Simulation summary

Cu$_{2}$RhSe$_{4}$ (P2/m, no. 10) by r2SCAN+D3(BJ)-ATM => formation energy per atom -0.32 eV/atom
MnAsS$_{4}$ (C2/m, no. 12) by DFT-LDA (remark: doubtful: it includes the strain energy of another functional's geometry) => formation energy per atom -0.41 eV/atom
CaSn$_{2}$S$_{3}$ (I4/mmm, no. 139) by r²SCAN => formation energy per atom -1.09 eV/atom
FePtNi$_{2}$ (I$\bar{4}$m2, no. 119) by r²SCAN => formation energy per atom -0.21 eV/atom